First-principles data

## Mg₄ZnS₅ in C2/m, monoclinic
MACE-MPA-0 (machine-learned potential) results
heat of formation: -1.24 eV atom⁻¹

## HfSnS₄ in P2/m, monoclinic
LDA results
remark: doubtful: it includes the strain energy of another functional's geometry
heat of formation: -1.05 eV atom⁻¹

## In2GaAlO6 in P-6m2
SCAN results
remark: doubtful: it includes the strain energy of another functional's geometry
heat of formation: -2.30 eV atom⁻¹

## YSc₄InN₆ in P4mm, tetragonal
GGA-PBE results
remark: doubtful: it includes the strain energy of another functional's geometry
heat of formation: -1.47 eV atom⁻¹